Within r2SCAN+SOC, orthorhombic LaAuGaAl₂ (space group #44) is found to have a DOS within ~0.2 eV of EF of 0.247 states/eV per atom.
Within HSE06+D3, InGa2Te3 (space group C2/m) is found to have a calculated energy band gap of 1.64 eV.
A neutral In antisite on the P site in orthorhombic In₅GaP₄Sb₂ (space group #21) (24-atom cell, chemical potentials of the pure elements) was studied in SevenNet-l3i5+D3(BJ) (machine-learned potential), where its E_f equals 1.54 eV.
Within r2SCAN meta-GGA, ZrCo2Ni4 (space group I4/mmm) (remark: doubtful: it includes the strain energy of another functional's geometry) is found to have a heat of formation of -0.20 eV atom⁻¹.
The (110) face of cubic MgPtPdGe (space group #216) (thickness t = 6.6 Å) was studied in MS-B86bl, where its workfunction equals 4.31 eV.
Within rev-vdW-DF2, trigonal SnGeSe₃ (space group #162) is found to have a cell volume per atom of 26.1 Å³ per atom.
Within r2SCAN meta-GGA, the (010) face of orthorhombic TiW₂NbO₈ (space group #44) (thickness t = 10.3 Å) is found to have a DOS within ~0.2 eV of EF of 0.404 states/eV per atom.
The (001) face of cubic RhAsTe (space group #198) (thickness t = 15.4 Å) was studied in DFT-LDA (remark: doubtful: it includes the strain energy of another functional's geometry), where its surface energy σ equals 1.15 J/m².
A nanosheet of hexagonal SnZnTe₂ (space group #186) (2-layer) was studied in r2SCAN+D3(BJ) (remark: doubtful), where its valence band maximum below the vacuum level equals 5.89 eV.
Within mBEEF, the (112̄0) face of hexagonal ScSb (space group #194) (thickness t = 10.2 Å) is found to have a workfunction of 4.41 eV.
rhombohedral Ti₃Cr₂C₂N₃ (space group #166) was studied in HSEsol, where its highest spin moment of any atom equals 2.479 μB.
Cu substituting for Pd (site 1 of 2) in TiAl3-type Pd3In (space group I4/mmm) (1 in 24) was studied in r2SCAN meta-GGA, where its DOS within ~0.4 eV of EF equals 0.413 states/eV per atom.
Within r2SCAN meta-GGA, the (001) face of monoclinic Zr₂Ti₂C₃ (space group #12) (thickness t = 15.8 Å) is found to have a calculated energy band gap of 0.00 eV.
Within optB88-vdW, In3GaAl3N7 (space group Cm) is found to have a calculated maximum gap around the Fermi energy of 1.000 eV and a calculated gap between the highest occupied and lowest unoccupied levels of 1.000 eV.
Within DFT (PBEsol), a neutral Na antisite on the Ir site in cubic NaBaIrH₆ (space group #216) (72-atom cell, chemical potentials of the pure elements) is found to have an E_f of 7.89 eV.
Within r2SCAN meta-GGA, monoclinic TaTiVSnS₈ (space group #10) is found to have a net spin moment of 0.16 μ_B/atom.
hexagonal MoNi₃ (space group #194) was studied in MS-PBEl, where its DOS within ~0.4 eV of EF equals 1.027 states/eV per atom.
Within PET-OMat-S (machine-learned potential), a neutral Ga monovacancy (site 3 of 3) in tetragonal Ba₂In₃Ga₄Sn (space group #115) (30-atom cell, chemical potentials of the pure elements) is found to have an E_f of 0.57 eV.
A neutral Au monovacancy in tetragonal Pt₉AuCu₂ (space group #123) (48-atom cell, chemical potentials of the pure elements) was studied in MACE-MPA-0 (machine-learned potential), where its E_f equals 0.75 eV.
Pb on the Fe site in tetragonal Fe₂B (1 out of 16) was studied in r2SCAN+rVV10, where its DOS within ~0.4 eV of EF equals 0.499 states/eV per atom, its degree of spin polarisation around EF equals -42.54 %, its net μ_spin per cell equals 33.84 μB and its highest spin moment of any atom equals 2.613 μB.
Within HISS, hexagonal ScZnGe (space group #194) is found to have a DOS within ~0.4 eV of EF of 0.144 states/eV per atom.
cubic Fe₃Al (space group #225) was studied in r2SCAN meta-GGA, where its DOS within ~0.4 eV of EF equals 0.767 states/eV per atom, its degree of spin polarisation around EF equals -55.53 % and its highest spin moment of any atom equals 2.589 μB. In experiments on it, the ordered moment is 2.14 μB (for Fe, Fe I site).
A nanosheet of rhombohedral Zr₃TaS₈ (space group #166) (3-layer) was studied in r2SCAN+D3(BJ)-ATM, where its workfunction equals 5.34 eV.
Within TASK, a nanosheet of trigonal P₂WO₈ (space group #164) (1-layer-thick film) is found to have a valence band maximum below the vacuum level of 10.36 eV.
Sb on the Se site in a sheet of BiSeBr (1 out of 12) was studied in rev-vdW-DF2 (remark: doubtful), where its workfunction equals 6.01 eV.
The (112̄0) face of trigonal Mo₂CrRuN₄ (space group #156) (thickness t = 4.2 Å) was studied in DFT (PBEsol), where its DOS within ~0.2 eV of EF equals 0.662 states/eV per atom.
Within optB88-vdW, a neutral P antisite on the Cu site in tetragonal Zr₄CuP (space group #124) (24-atom cell, chemical potentials of the pure elements) (remark: doubtful: it includes the strain energy of another functional's geometry) is found to have an E_f of -3.21 eV.
monoclinic La₂Ru₂Ir₂As₃P (space group #5) was studied in HSE06 hybrid DFT, where its calculated energy band gap equals 0.00 eV.
A neutral Al antisite on the Na site in orthorhombic NaAlP₂S₆ (space group #43) (40-atom cell, chemical potentials of the pure elements) was studied in TM (remark: doubtful: it includes the strain energy of another functional's geometry), where its E_f equals 3.38 eV.
Within DFT (PBEsol), rhombohedral Na₃LuCl₆ (space group #148) is found to have a lattice parameter a of 7.000 angstrom, a lattice parameter c of 18.12 angstrom, a D_calc of 2.958 g cm⁻³, a mean nearest-neighbour distance of 2.628 angstrom and a smallest interatomic separation of 2.572 angstrom.
Within TPSS, Ta on the Sc site in cubic Sc₂IrAl (space group #225) (1 out of 16) (remark: doubtful: it includes the strain energy of another functional's geometry) is found to have a substitution energy of 1.18 eV.
Within EAM (force field), the (101) face of tetragonal Zr₄CoAg (space group #124) (thickness t = 8.3 Å) is found to have a surface energy σ of 1.58 J/m².